InAu<sub>3</sub>Sb (space group Pmmn) by PBEsol -> calculated band gap 0.0 eV
CeSnO<sub>4</sub> (space group P4/mmm), 1 + 1 superlattice by HSE06 -> density 7.430 g/cm³, mean distance to the nearest neighbour 2.244 Å, lattice constant a 3.704 Å, lattice constant c 5.260 Å, mean distance from Ce to its 8 nearest neighbours 2.314 Å, mean distance from Sn to its 8 nearest neighbours 2.230 Å
Pb4Cd2Se3S3 (space group Pmmm), 1 + 1 superlattice by PBEsol -> bulk modulus 61 GPa
BaGaSnH (space group P3m1) by r2SCAN+D3(BJ) -> calculated band gap 0.6 eV
SrLiP (space group P-6m2) by HSE12 -> elastic constant C44 21.33 GPa, Poisson's ratio (Hill average) 0.213, longitudinal speed of sound in a polycrystal 5.374 km/s, transverse speed of sound in a polycrystal 3.245 km/s, elastic Debye temperature 379.5 K
CoAgCu<sub>4</sub> (space group Amm2), 1 + 1 superlattice by PBEsol+SOC -> net magnetic moment 0.2 μB per atom
TiCo<sub>2</sub>Al<sub>2</sub> (space group R3m) by TM (remark: doubtful: it includes the strain energy of another functional's geometry) -> formation energy -0.1 eV per atom
tantalum diselenide, two-dimensional crystal, two layers, parallel, Se over Ta by LDA -> density of states within about 0.2 eV of the Fermi level 0.590 states/eV per atom
InGaSe<sub>2</sub>, two-dimensional crystal, two layers, parallel, Se over Se by r2SCAN+D3(BJ) -> calculated smallest direct gap 1.692 eV
Ta<sub>4</sub>ReWCr<sub>2</sub> (space group Pmm2) by r2SCAN+rVV10 -> volume 15 Å³ per atom
TiNiPt<sub>2</sub>AlGa (space group Pmm2), 1 + 1 superlattice by PET-OMat-S (machine-learned potential) -> volume 14 Å³ per atom
Mg<sub>2</sub>Ga<sub>2</sub>S<sub>5</sub>, two-dimensional crystal, two layers, parallel, S over Ga by r2SCAN+D4 -> ionization potential 5.7 eV
Ir<sub>2</sub>Ni<sub>4</sub>Al<sub>2</sub>C (space group P4/mmm) by PBEsol -> volume 12 Å³ per atom
Hf<sub>2</sub>Pd<sub>2</sub>Ni<sub>2</sub>ZnGa (space group P-4m2), 1 + 1 superlattice by PBEsol -> density of states within about 0.4 eV of the Fermi level 0.603 states/eV per atom
Rh<sub>2</sub>PtAl<sub>4</sub> (space group R-3m) by HSE06 -> volume 15 Å³ per atom
SrCaO<sub>2</sub> (space group R-3m), 1 + 1 superlattice by rSCAN -> mean electron effective mass 0.54 electron masses
Ti<sub>2</sub>FeIr (space group Fm-3m) by LDA -> density of states within about 0.4 eV of the Fermi level 0.744 states/eV per atom, spin polarisation near the Fermi level 38.68 %, largest spin moment on one atom 0.976 μB
IrSn<sub>4</sub> (space group Ccce) by HSE06 (remark: doubtful: it includes the strain energy of another functional's geometry) -> formation energy -0.2 eV per atom
MnRuAs<sub>2</sub>P<sub>2</sub> (space group P2/m), 1 + 1 superlattice by PBEsol -> density of states within about 0.4 eV of the Fermi level 0.378 states/eV per atom, spin polarisation near the Fermi level -54.92 %, largest spin moment on one atom 1.032 μB
Zn<sub>2</sub>SeS (space group P3m1), 2 + 2 superlattice by PBEsol -> volume 21 Å³ per atom
Cu<sub>2</sub>InGaO<sub>4</sub> (space group R-3m), 2 + 2 superlattice by SevenNet-0 (machine-learned potential) -> volume 13 Å³ per atom
CVMo (space group P3m1), 1 + 1 superlattice by v2-sregTM -> density of states within about 0.4 eV of the Fermi level 0.495 states/eV per atom
ZrWSe4 (space group R3m), 1 + 1 superlattice by rVV10 -> density of states within about 0.4 eV of the Fermi level 0.308 states/eV per atom, shear modulus (Hill average) 21.60 GPa, Young's modulus (Hill average) 55.74 GPa, elastic constant C11 125.4 GPa, elastic constant C12 52.41 GPa, elastic constant C13 13.06 GPa
Cs<sub>5</sub>KSb<sub>2</sub> (space group P-6m2) by LDA (remark: doubtful: it includes the strain energy of another functional's geometry) -> formation energy -0.5 eV per atom